DFT results

formula & space group & case & functional & result & measured \\
\hline
312 MAX phase Ti$_3$SnC$_2$ & - & - & HSE06 & calculated band gap 0.00 eV & - \\
Bi2O3 & C2/m & - & r2SCANh & calculated least direct gap 2.25 eV; calculated band gap with spin-orbit coupling 1.76 eV; density 9.78 g/cm³; energy above competing phases 108 meV/atom & Bi2O3 (α (bismite), P21/c): density 9.371 g/cm³ (X-ray); Bi2O3 (α): band gap 2.85 eV (indirect); Bi2O3 (β, tetragonal, P-421c): band gap 2.58 eV \\
tetragonal strontium magnesium aluminum nitride SrMg$_2$Al$_2$N$_4$ & P4/m, No. 83 & - & HSE06 & calculated least direct gap 3.95 eV; density 3.71 g/cm³; energy above competing phases -38 meV/atom & - \\
Ag3AuIn2Ga2Te8 & P-4 & - & r2SCAN+rVV10 & net moment 0.00 μB per atom & - \\
hexagonal NaPd$_3$Pb$_5$ intermetallic & P6/mmm, No. 191 & - & r2SCAN & highest vibration at Γ, without the longitudinal shift 199 cm⁻¹; lowest optical vibration 13 cm⁻¹; frequency of Na in step with its own copies 78 cm⁻¹ & - \\
rhombohedral AuAlSeS & R3m, No. 160 & - & r2SCAN & density 6.59 g/cm³; energy above competing phases 45 meV/atom; cohesive energy 3.85 eV/atom & - \\
triclinic (BF$_3$)(CF$_4$)$_2$(SeF$_4$) & P1, No. 1 & - & r2SCAN+D4 & net moment 0.00 μB per atom & - \\
tetragonal MgGa$_2$GeN$_4$(100) surface & I$\bar{4}$, No. 82 & - & r2SCAN & surface energy 2.56 J/m² & - \\
hexagonal Sr$_2$Pb intermetallic & P6$_3$/mmc, No. 194 & (11$\bar{2}$3) slab & r2SCAN & work function 2.59 eV & - \\
cubic lithium cadmium gallium arsenide LiCdGa$_3$As$_4$ & P$\bar{4}$3m, No. 215 & - & r2SCAN+rVV10 & density 5.26 g/cm³; cohesive energy 3.11 eV/atom & - \\
Zr2Mo3Al & P63/mmc & spin-orbit: if heavy & linear response in r2SCAN & electron-phonon coupling λ 0.54 & - \\
tetragonal Sr$_2$CuO$_2$F$_2$ & I4/mmm, No. 139 & - & r2SCAN+U & net moment 0.00 μB per atom & - \\
trigonal Ba$_3$Sn$_2$SbO$_9$ & P$\bar{3}$m1, No. 164 & - & r2SCAN & contrast of the reflectance between polarisations at 555 nm 1 points & - \\
alpha-vanadium oxysulfate & P4/n, No. 85 & - & r2SCAN+U & calculated band gap 2.20 eV & - \\
stannite Cu$_2$HgSiTe$_4$ & - & - & r2SCAN+rVV10 & lattice thermal conductivity along a at 300 K by the Boltzmann equation in r2SCAN 2.81 W/(m K); lattice thermal conductivity along b at 300 K by the Boltzmann equation in r2SCAN 2.81 W/(m K); lattice thermal conductivity along c at 300 K by the Boltzmann equation in r2SCAN 2.21 W/(m K); free path beyond which half of the heat is carried at 300 K by the Boltzmann equation in r2SCAN 83.2 nm; mean lattice thermal conductivity with one isotope of each element at 300 K by the Boltzmann equation in r2SCAN 2.64 W/(m K); share of the heat-carrying phonons' scattering that is by four-phonon collisions at 300 K by the Boltzmann equation in r2SCAN 22.4 % & - \\
hexagonal W$_2$Si$_3$As$_3$S$_4$ & P$\bar{6}$, No. 174 & temperature: 300 & r2SCAN+D4 & share of the heat-carrying phonons' scattering that is by four-phonon collisions at 300 K by the Boltzmann equation in r2SCAN 8.2 %; free path beyond which half of the heat is carried at 300 K by the Boltzmann equation in r2SCAN 250.4 nm & - \\
orthorhombic thallium yttrium cadmium telluride TlYCdTe$_3$ & Cmcm, No. 63 & - & r2SCAN & volume 33.8 Å³ per atom & - \\
rhombohedral Nb$_2$O$_3$F$_3$ & R$\bar{3}$m, No. 166 & - & r2SCAN+rVV10 & shear modulus 56 GPa; Young's modulus 140 GPa & - \\
TeS2O8 & C2/c & - & r2SCAN+rVV10 & highest vibration at Γ, without the longitudinal shift 1317 cm⁻¹; strongest Raman line between 120 and 400 cm⁻¹ 278 cm⁻¹; scattering efficiency of the strongest Raman line between 120 and 400 cm⁻¹ 248.4 10⁻⁹ per cm and steradian; share of the strongest Raman line between 120 and 400 cm⁻¹ in the spectrum's area 15 %; scattering efficiency of all the Raman lines between 120 and 400 cm⁻¹, longitudinal ones aside 594.3 10⁻⁹ per cm and steradian & - \\
Zn2AuInSn2Te8 & P-4 & temperature: 300 & r2SCAN & lattice thermal conductivity in its best direction at 300 K by the Boltzmann equation in r2SCAN 0.88 W/(m K); mean lattice thermal conductivity with one isotope of each element at 300 K by the Boltzmann equation in r2SCAN 0.84 W/(m K); share of the heat-carrying phonons' scattering that is by four-phonon collisions at 300 K by the Boltzmann equation in r2SCAN 19.9 %; free path beyond which half of the heat is carried at 300 K by the Boltzmann equation in r2SCAN 34.7 nm; lattice thermal conductivity along a at 300 K by the Boltzmann equation in r2SCAN 0.88 W/(m K); lattice thermal conductivity along b at 300 K by the Boltzmann equation in r2SCAN 0.88 W/(m K) & - \\
orthorhombic lead platinum sulfide PbPtS$_3$ & Pnma, No. 62 & temperature: 600, bands: hse06, carriers: electrons, doping: 19 & r2SCAN's bands fitted to HSE06's (with spin-orbit coupling) & band gap of the bands used, in HSE06 with spin-orbit coupling 0.83 eV & - \\
hexagonal hafnium tantalum iridium boride HfTaIr$_6$B$_8$ & P$\bar{6}$, No. 174 & - & r2SCAN, with independent particles & film's extinction coefficient k at 193 nm 2.04; film's refractive index n at 193 nm 2.22; thickness for an optical density of 3 at 193 nm 51 nm & - \\
tetragonal barium ruthenium oxide BaRu$_4$O$_8$ & I4/m, No. 87 & - & r2SCAN & largest atomic moment 0.57 μB; magnetisation 0.00 T; size of the spin polarisation at Fermi level 0.00 %; lead of parallel spins over the best other order -29 meV per magnetic atom & - \\
tetragonal tantalum zinc germanide Ta$_5$ZnGe$_2$ & I4/mcm, No. 140 & - & r2SCAN & density 14.01 g/cm³; energy above competing phases 28 meV/atom; cohesive energy 6.43 eV/atom; states at Fermi level 0.40 per eV per atom & - \\